Simulation summary

[LAK ΔSCF on r²SCAN geometries] amorphous In-Zn oxide (In:Zn = 1:5), Zn atom (neighbours O at 1.86, 1.87 and 1.97 Å; nearest metal Zn at 2.91 Å; 2.49 Å from the defect) at an O vacancy (charge +2; the missing O was bonded to 4 Zn; nearest metals Zn at 1.9 Å, Zn at 2.2 Å, Zn at 2.5 Å, Zn at 2.5 Å and Zn at 3.3 Å) (remark: not checked against measurements; a learned potential made the glass; without the cell's charged background, about 0.2 eV higher per unit of positive charge): Zn 2p XPS binding energy shift vs. the mean over Zn atoms in the defect-free film = 1.12 eV
[r²SCAN ΔSCF] amorphous InGaZnO4, Zn atom (neighbours O at 1.94, 2.00 and 2.00 Å; H at 1.61 Å; nearest metal Ga at 2.81 Å; 1.61 Å from the defect) at an O vacancy with one H 2.2 Å away (charge -1; as H on metal; the missing O was bonded to 1 In, 1 Ga and 1 Zn; the metals nearest to the vacant site are In at 1.6 Å, Ga at 1.7 Å, Zn at 2.5 Å, Zn at 2.7 Å and Ga at 3.7 Å) (remark: not checked against measurements; a learned potential made the glass; metals trap two of the electrons, and in HSE06 such forms are almost never as stable as charge +1; without the cell's charged background, about 0.2 eV higher per unit of positive charge): Zn 2p XPS binding energy shift vs. the mean over Zn atoms in the defect-free film = 0.26 eV
[r²SCAN ΔSCF] a-InZnO (In:Zn = 1:2), Zn atom (neighbours O at 1.95, 1.97 and 1.98 Å; H at 1.65 Å; nearest metal In at 2.87 Å; 1.64 Å from the defect) at interstitial H (charge -1; as H on metal; nearest metals Zn at 1.6 Å, In at 2.2 Å, Zn at 2.4 Å, Zn at 3.1 Å and In at 3.3 Å) (remark: not checked against measurements; a learned potential made the glass; usually not the lowest form at this charge; without the cell's charged background, about 0.2 eV higher per unit of positive charge): Zn 2p XPS binding energy shift vs. the mean over Zn atoms in the defect-free film = -0.33 eV
[LAK ΔSCF on r²SCAN geometries] a-GaZnO (Ga:Zn = 1:2), Zn atom (neighbours O at 1.96, 1.97, 2.02 and 2.06 Å; nearest metal Zn at 2.86 Å; 3.05 Å from the defect) at interstitial H (charge +1; as a hydroxyl; nearest metals Zn at 2.3 Å, Zn at 2.4 Å, Ga at 2.6 Å, Zn at 2.7 Å and Zn at 3.1 Å) (remark: not checked against measurements; a learned potential made the glass; includes a lasting rearrangement of the glass; without the cell's charged background, about 0.2 eV higher per unit of positive charge): Zn 2p XPS binding energy shift vs. the mean over Zn atoms in the defect-free film = 0.24 eV